First-principles data

Compound; System; Method; Remark; Result
reaction Cu(hfac)2* → Cu(hfac)* + hfac* on Al-terminated θ-CuAl2(001) precovered with 2.7 CH3 per nm²; 1.83 nm² cell, hfac: hexafluoroacetylacetonate; harmonic transition-state theory on rev-vdW-DF2; "this method missed its lab check on clean surfaces' barriers; the surface itself rearranges; it may split as it lands; the saddle has no imaginary mode on a rigid slab; may be too fast, as any rise to the separated fragments isn't counted"; "200 °C forward rate constant, log10(k/s⁻¹) 11.5; 300 °C forward rate constant, log10(k/s⁻¹) 11.7; 400 °C forward rate constant, log10(k/s⁻¹) 11.8"
gaseous GeF4(NCMe); name: (acetonitrile)tetrafluorogermanium; r²SCAN-D4//ωB97X-D3(BJ); not checked against measurements; "vertical ionisation energy (VIE) 12.14 eV; adiabatic ionization energy (cation is a weakly bound complex of fragments) 11.78 eV; adiabatic electron affinity for forming the anion as weakly bound fragments 1.79 eV; VDE (anion optimizes to a loose complex of fragments) 4.23 eV"
otherwise hydrogen-terminated Si(110) surface; reaction PH3(g) → PH2* + H* (dissociative adsorption) at two bonded surface atoms (bare Ge and bare Ge), lateral cell area of 1.25 nm²; HSE06-D3(BJ)//r²SCAN+rVV10; not checked against measurements; "adsorption energy before reaction (negative if bound) -1.03 eV; overall reaction energy, from the separated reactants to the product -1.82 eV"
Ir(111) with a quarter monolayer of O adsorbed at fcc hollows in a (2×2) pattern; "I atom (bonded to 3 Ir of the surface; accepting an H bond from O) of reacted HI (split into I (on Ir) and H (on O)), surface coverage 0.98 nm⁻²"; r²SCAN ΔSCF on r²SCAN+rVV10 geometries; "not checked against measurements; other products may be lower"; "I 3d5/2 core-level shift (CLS) from I bound to H in gas-phase HI after conversion to the vacuum scale by adding the adsorbate-free surface's work function -2.12 eV; ΔBE_initial(I 3d5/2) vs. I bonded to H in HI(g), with Φ of the adsorbate-free surface added 1.97 eV; final-state effect on the I 3d5/2 core-electron binding energy shift from I bonded to H in gaseous HI, with energy scales aligned by adding the adsorbate-free surface's work function -4.09 eV"